Calculated properties

compound & symmetry & system & functional & result \\
\hline
ordered InAs$_{0.6}$Sb$_{0.4}$ & R3m, #160 & - & DFT-PBEsol & shear modulus (Hill average) 22.16 GPa; Young's modulus (Hill average) 57.79 GPa; elastic constant C11 82.04 GPa; elastic constant C12 35.49 GPa; elastic constant C13 29.29 GPa; elastic constant C33 90.63 GPa \\
Li$_{3}$ClI$_{2}$ & Imm2, #44 & -0.75% isotropic strain within the (001) plane & DFT-PBEsol & lowest optical phonon at the zone centre (negative if imaginary) 40.44 cm⁻¹; mean electronic relative permittivity 3.143; long-wavelength refractive index (mean over directions) 1.773 \\